First-principles data

With HSE06 hybrid DFT, we obtain for a N(O)-N(O) pair in rutile tin dioxide (P4_2/mnm) (charge +2, spin 1, about C1 symmetry, nucleus: Sn with 5 O at 2.00 to 2.06 Å and 1 N at 2.26 Å, 3.17 Å from the atom with the most spin) (remark: the isotropic part lacks core polarization) an isotropic ¹¹⁹Sn hyperfine coupling constant A_iso of -280 MHz and an axial component b of the tin-119 hyperfine tensor (A∥ = A_iso + 2b) of -18.4 MHz. With TASK, we obtain for V_O defect in the interface region of a-HfO2 on a-Al2O3 (5.0 Å from interface 1 on the amorphous Al2O3 side) (remark: one site in one model; a metastable level in HSE06; includes a wider rearrangement of the stack; an unsure charge correction; the same calculation in HSE06 missed its lab check) a +1/0 CTL referenced to the VBM of amorphous HfO2 of 2.56 eV. Calculations on adsorbed CH2OH on Mo(110) with preadsorbed CH2CHCHCH2 at 1.8 per nm² (1.12 nm² surface supercell) with rev-vdW-DF2 (remark: this method missed its lab check on clean surfaces; the layer has a lower arrangement that the search missed) yield a formation energy referenced to gas-phase CH4, H2O and H2 of 0.54 eV and a shift in adsorption energy vs. the clean surface (positive if weaker) of 0.06 eV. Calculations on an O atom (neighbours In at 2.10 Å (which has 6 O), In at 2.16 Å (5 O), In at 2.17 Å (6 O); 3.9 Å from the defect) at an O vacancy holding one H (charge -1; as H on metal; the missing O was bonded to 1 In and 3 Zn; nearest metals Zn at 1.9 Å, Zn at 2.1 Å, In at 2.3 Å, Zn at 2.4 Å and Zn at 2.8 Å) in amorphous In-Zn-O with In:Zn = 1:2 with HSE06 ΔSCF on r2SCAN geometries (remark: not checked against measurements; a learned potential made the glass; it may ionize in a larger cell; metals trap two of the electrons, and in HSE06 such forms are almost never as stable as charge +1; without the cell's charged background, about 0.2 eV higher per unit of positive charge) yield an O 1s XPS binding energy shift vs. the mean over O atoms in the defect-free film of -0.54 eV. Calculations on W-doped Zn2SnO4 (P4122), 12.5% W_Sn, 1.5×10²¹ cm⁻³ (without spin-orbit coupling, periodic arrangement of neutral dopant atoms, undoped bulk r2SCAN cell dimensions) with HSE06 on r2SCAN geometries (remark: not checked against measurements; one dopant per cell can't show mixed charge states) yield a number of free carriers per dopant atom in the host bands of 0.00. Calculations on the band of the C-H stretch of CH3 bonded to N (the lower in wavenumber of 2 such; one mode per cell) at the reacting site after the step SiMe3(NMe2) → SiMe3* + NMe2* on W(110)-(2×1)-O with O in threefold hollows at half-monolayer coverage (1.1 nm² supercell) with r2SCAN+rVV10 (remark: the product may have lower forms) yield a mean bond length ⟨r⟩ of the stretching bonds of 1.110 Å and an interatomic force constant along the bond axis, from the Cartesian Hessian of 24.0 eV/Å². With ωB97M-V//ωB97X-D3(BJ), we obtain for the gas-phase ion-pair formation e⁻ + CrO2(OH)(OiPr) → CrO(OH)(OiPr)⁺ + O⁻ + e⁻ (remark: not checked against measurements; the double hybrid and the other functionals disagree) a thermochemical onset at 0 K of 11.23 eV. With r2SCAN meta-GGA, we obtain for interstitial H near the SiO2/GaN(1-100) interface (on the a-SiO2 side, 0.1 Å from interface 1, bonds to N: 1 at charge +1, 1 at charge -1) (remark: one site in one model; shallow levels aren't counted; the H stays a proton, with its electrons on the stack's own atoms; its depth differs with its charge) an energetically favoured charge state with EF at the top of the GaN valence band of 1 e and a stable charge q at the GaN conduction-band edge Fermi level position of 0.00 e. With ωB97M-V//ωB97X-D3(BJ), we obtain for the gas-phase ion-pair formation e⁻ + IrCp(vtms)(CO) → IrCp(CO)⁻ + SiMe3(vinyl)⁺ + e⁻ (vtms: vinyltrimethylsilane) (remark: not checked against measurements) a thermochemical onset at 0 K of 10.26 eV. With harmonic transition-state theory on RPBE//rev-vdW-DF2, we obtain for the reaction Rh(acac)(CO)2* → Rh(CH3C(O)CHC(CH2)O)(CO)2* + H* on Rh(211) precovered with 1.7 acac per nm² (1.78 nm² cell, acac: acetylacetonate) (remark: may be too fast, as any rise to the separated fragments isn't counted) a base-10 logarithm of the forward reaction rate constant in s⁻¹ at 200 °C of -10.6, a base-10 logarithm of the forward reaction rate constant in s⁻¹ at 300 °C of -6.7 and a base-10 logarithm of the forward reaction rate constant in s⁻¹ at 400 °C of -3.9. Calculations on an intermediate of the gas-phase ligand exchange TaH(CH3)3Cl + BH3 → TaH2(CH3)3 + BH2Cl (singlet, with both the old and the new bonds) with PW6B95-D3(BJ)//ωB97X-D3(BJ) (remark: not checked against measurements) yield a ΔH(298 K) relative to separated reactants of -97.9 kJ mol⁻¹. Calculations on the reaction Ir(Me-amd)(CO)2* → Ir(Me-amd)(CO)* + CO* on Ir(111) precovered with 11.2 Al per nm² (1.61 nm² cell, Me-amd: N,N'-dimethylacetamidinate) with r2SCAN+rVV10//rev-vdW-DF2 (remark: the same calculation in rev-vdW-DF2 missed its lab check on clean surfaces' barriers; the barrier may be far too high, as the path may not begin at the reactant's lowest pose; the surface itself rearranges; the search may have missed a lower arrangement of the layer) yield a transition-state energy relative to the gas-phase reactant of -2.75 eV. Calculations on an O atom (bonded to 1 In and 3 Ga; 3.23 Å from the defect) at interstitial H (charge +1; as a hydroxyl; nearest metals Ga at 2.6 Å, Ga at 2.6 Å, In at 2.7 Å, Zn at 2.8 Å and Ga at 2.8 Å) in amorphous In-Ga-Zn-O (In:Ga:Zn = 2:3:1) with r2SCAN meta-GGA (remark: not checked against measurements; a learned potential made the glass; includes a lasting rearrangement of the glass; without the cell's charged background, about 0.2 eV higher per unit of positive charge; with the core hole its sign may differ) yield an O 1s binding energy shift in the initial-state approximation, relative to the O mean in the pristine film of -0.14 eV and an initial-state O 1s core-level shift (CLS) from the same atom's binding energy in the pristine structure of -0.03 eV. With r2SCAN-D4//ωB97X-D3(BJ), we obtain for the gas-phase dissociation Cr(CO)5(NCMe) → Cr(CO)4(NCMe) + CO (NCMe: acetonitrile) (remark: not checked against measurements) a dissociation energy at 0 K of 1.73 eV. Calculations on the reaction CuCl(PMe3)2* + H* (on O) → Cu vacancy holding 1 H + CuCl(PMe3)2(g) at a top Cu atom (originally bonded to 1 O) on clean Cu2O(111) (surface unit cell of 1.24 nm²) with rev-vdW-DF2//r2SCAN+rVV10 (remark: not checked against measurements; a state may be metastable; its electronic state is in doubt) yield a ΔE_des of the etch product of 2.71 eV. Calculations on an O atom (bonded to 2 Ga and 1 Zn; 2.54 Å from the defect) at interstitial H (charge -1; as a hydroxyl; nearest metals Ga at 2.5 Å, Zn at 2.5 Å, Ga at 2.6 Å, Ga at 2.7 Å and Ga at 2.9 Å) in amorphous Ga-Zn-O with Ga:Zn = 5:1 with LAK on r2SCAN geometries (remark: such values missed their lab check; a learned potential made the glass; metals trap two of the electrons) yield a C_Q (e²qQ/h) of ¹⁷O of 4.70 MHz. With DD-r2SCAN, we obtain for Ir(Al) in w-aluminum nitride (spin-polarized, total moment 3 μB at charge state -1 and 2 μB at charge state -2) (remark: such values missed their lab check) a Franck–Condon shift dFC in charge state -1, from the geometry of charge state -2 of 1.06 eV, a Huang–Rhys factor in charge state -1, starting from the geometry of charge state -2 of 60, an energy of the effective phonon mode at charge -1, 1D configuration coordinate for the -1/-2 transition of 15 meV, a Franck–Condon shift dFC in charge state -2, from the geometry of charge state -1 of 0.94 eV, a Huang–Rhys factor in charge state -2, starting from the geometry of charge state -1 of 42 and an energy of the effective phonon mode at charge -2, 1D configuration coordinate for the -1/-2 transition of 18 meV. Calculations on the reaction Sn-O-H* + TiCl4 → Sn-O-TiCl3* + HCl (next cycle's ligand exchange; following O-H* + SnCl4 → O-SnCl3* + HCl and then O-SnCl3* + H2O → O-SnCl2(OH)* + HCl and then O-SnCl2(OH)* + H2O → O-SnCl(OH)2* + HCl and then O-SnCl(OH)2* + H2O → O-Sn(OH)3* + HCl; the grafted Sn is bonded to one O and one OH of the surface) on α-cristobalite SiO2(101) with a single-silanol surface concentration of 4.9 × 10¹⁴ cm⁻² (1.63 nm² surface cell) with r2SCAN+rVV10 (remark: the starting surface has a lower form; so low a frequency is only rough) yield a lower bound on the magnitude of the TS imaginary frequency of 62 cm-1. Calculations on Cd diffusion by exchange with a vacancy in niobium disilicide (P6_222) (Si-substitutional, in a pair with V_Si, rich limits at Δμi = 0 or zero vacancy formation energy, whichever is reached first, without other compounds) with PBEsol on r2SCAN geometries (remark: the same calculation in r2SCAN missed its lab check; diffusion in real samples may be far faster) yield an activation energy of diffusion with equilibrium vacancies, Nb-rich of 2.52 eV and an activation energy of diffusion with equilibrium vacancies, Si-rich of 3.51 eV. With LAK on r2SCAN geometries, we obtain for InAs (F-43m) with Ca on 3.12% of the In sites (5.6×10²⁰ cm⁻³) (periodic array of neutral dopants, at the undoped r2SCAN+rVV10 lattice, no spin-orbit coupling) (remark: not checked against measurements) a ratio of free-hole concentration to dopant concentration of 1. With TASK, we obtain for C on O's site with added H near the interface of amorphous Al2O3 on amorphous InGa3Zn2O8 (1.0 Å into the amorphous InGa3Zn2O8 from interface 1) (remark: one site in one model; a metastable level in HSE06; the passivant doesn't stay bonded at the defect; includes a wider rearrangement of the stack; an unsure charge correction; its depth differs with its charge; the same calculation in HSE06 missed its lab check) a +3/+2 CTL referenced to the VBM of amorphous InGa3Zn2O8 of 1.42 eV. Calculations on an In atom (bonded to 5 O and 1 H; to 5 O without the defect; 2.05 Å from the defect) at an O vacancy holding one H (charge +1; as H on metal; the missing O was bonded to 1 In and 2 Ga; nearest metals Ga at 1.8 Å, Ga at 1.9 Å, In at 2.1 Å, Ga at 3.0 Å and Ga at 3.3 Å) in amorphous In-Ga-O with In:Ga = 1:2 with HSE06 on r2SCAN geometries (remark: such values missed their lab check, which had only other elements; a learned potential made the glass) yield a C_Q(¹¹⁵In) of 290 MHz. Calculations on the band of the skeletal bend at N bonded to two C and two Zr (mixed with the antisymmetric Zr-N stretch of N bonded to two C and two Zr; skeletal bend at Zr bonded to N and six O; the lower in wavenumber of 2 such; one mode per cell) at the reacting site after the step SiMe3(NMe2) → SiMe3* + NMe2* on adsorbate-free (-111) face of monoclinic-phase ZrO2 (1.3 nm² supercell) with DFT (PBEsol) (remark: not checked against measurements; the product may have lower forms; less sure, as it couples to atoms that were held) yield a surface-normal component of the infrared intensity per cell of 7.0 km/mol. With HSE06 hybrid DFT, we obtain for a vacant In site near the interface of HfO2 with In-terminated InAs(001) (3.5 Å into the InAs from interface 2, the lower cation-terminated (001) face of InAs against HfO2, at a site bonded to 4 As) (remark: one site in one model; one charge is only metastable; not converged with the cell's size; this method missed its lab check) an E(-1/-2) − EV, with EV of InAs of 0.96 eV, an EC − Et (-1/-2, InAs) of -0.72 eV, a -1/-2 CTL referenced to the VBM of amorphous HfO2 of 3.08 eV and a thermodynamic transition level (-1/-2), energy below the conduction band minimum of amorphous HfO2 of 2.47 eV. Calculations on a metal with a share of the trapped electrons at interstitial H (charge -1; with two electrons trapped on metals) in amorphous In-Ga oxide (In:Ga = 3:1) with r2SCAN ΔSCF (remark: not checked against measurements; a learned potential made the glass; without the cell's charged background, about 0.2 eV higher per unit of positive charge; most sites may ionize in a larger cell; some sites aren't minima in HSE06; most sites include a lasting rearrangement of the glass; most sites are probably less stable than at charge +1) yield an In 3d BE shift vs. the defect-free film's In mean (average of 48 In sites) of -0.41 eV, a lowest In 3d chemical shift from the mean indium binding energy in the defect-free film (48 sites where the atom is indium) of -0.92 eV, a XPS binding-energy shift of In 3d from the indium average in the defect-free film (highest value among 48 sites where the probed atom is In) of 0.11 eV, a ΔEB(In 3d) relative to the In average in the defect-free film (mean of the 11 sites coordinated to 3 O) of -0.31 eV, a ΔEB(In 3d) relative to the In average in the defect-free film (mean of the 24 sites coordinated to 4 O) of -0.39 eV and a ΔEB(In 3d) relative to the In average in the defect-free film (mean of the 13 sites coordinated to 5 O) of -0.53 eV. Calculations on V_O defect in the interface region of a-Al2O3 on a-SiO2 (2.1 Å into the amorphous Al2O3 from interface 1, total charge +2, reaction: H in the O vacancy + H on a nearby anion → the vacancy + H2) with r2SCAN meta-GGA (remark: one path at one site in one model; an end point may not be fully relaxed; may include a change elsewhere in the stack; not checked against measurements) yield a reverse barrier of 1.06 eV. With RPBE on r2SCAN geometries, we obtain for dissolved Al in zirconium disilicide (Cmcm) (Δμi ≤ 0 and vacancy E_f ≥ 0 as the only bounds on the rich limits, no limits from other compounds) (remark: the same calculation in r2SCAN missed its lab check) an activation energy for Si-vacancy-mediated diffusion at equilibrium under Zr-rich conditions, referenced to the most stable site of 1.23 eV and a Q (V_Si mechanism, equilibrium, Si-rich, from the most stable site) of 2.06 eV. With r2SCAN+rVV10, we obtain for the etch step (*N)2(*NH)Si(OH) + H2O(g) + H2O(g) → (*N)(*NH)Si(OH)2 + *NH + H2O(g) (H2O breaking the Si-N back bond (to *N), with a second H2O as the proton's relay) on β-Si3N4(0001) with 6.0 × 10¹⁴ OH/cm² and 6.0 × 10¹⁴ NH/cm² (1.50 nm² supercell) (remark: the surface is metastable, as it has a lower form) a ZPE(TS) − ZPE(adsorbed reactant) of -0.09 eV, a zero-point correction to the barrier measured from the separated reactants of 0.10 eV, a zero-point contribution to the pre-reaction co-adsorption energy of the two molecules of 0.20 eV and a ZPVE term in ΔEr (sep. reactants → sep. products) of 0.12 eV. With r2SCAN+rVV10, we obtain for an MFM capacitor at 0 V (ferroelectric: Pca21 Hf0.5Zr0.5O2 (111), both electrodes: Pt (111)) (6 cation planes thick, ordered alloy, fcc Pt strained to fit the film, abrupt single-domain model, polarization counted from cubic fluorite, with Y in place of all the outermost cations and 1/2 O removed for each outermost cation at its top interface, at the bottom electrode) (remark: this method missed its lab check; an electrode reconstructed; includes any change in the interface's bonding) a switching-induced shift of the electron injection barrier (P away from minus toward the electrode) of -0.06 eV and an effective screening length of the electrodes of -0.010 Å. Calculations on the band of the skeletal bend at Al bonded to C and three O (the lower in wavenumber of 2 such; 2 modes per cell) at the reacting site before the step O-AlMe(OiPr)* + H2O → O-Al(OH)(OiPr)* + CH4 (earlier: AlMe2(OiPr) monomer binds at O-H and loses Me as CH4) on a-InGaZnO4 (6.9 OH/nm²) (1.2 nm² supercell) with rev-vdW-DF2 (remark: such values missed their lab check in r2SCAN+rVV10; one small patch, and a learned potential made the glass) yield an intensity-weighted mean harmonic frequency of 419 cm-1. With rev-vdW-DF2, we obtain for the band of the antisymmetric deformation of CH3 bonded to O (2 modes per cell) at the reacting site before the step OMe* → O* + CH3* (earlier: OMe is adsorbed alone) on bare Ru(0001) (1.0 nm² cell) (remark: not checked against measurements) a surface-normal component of the infrared intensity per cell of 0.0 km/mol. With harmonic transition-state theory on RPBE//rev-vdW-DF2, we obtain for the reaction WOF* → WF* + O* on Si-terminated tetragonal WSi2(112) precovered with 9.6 O per nm² (1.24 nm² cell) (remark: the surface itself rearranges; the layer rearranges into a lower form than its reference; an adsorbed state may be short-lived; the layer has a lower arrangement that the search missed; the barrier may be too high, as the path starts above the reactants' lowest state; the saddle has no imaginary mode on a rigid slab; the layer rearranges into a higher form than its reference, and a lower one may exist; the search may have missed a lower arrangement of the layer; may include a further rebuilding of the surface; the barrier may be too low, as DFT didn't follow the whole path) a log10 of the reverse rate constant in s⁻¹ at 300 °C, per site at unit coverages of -3.8.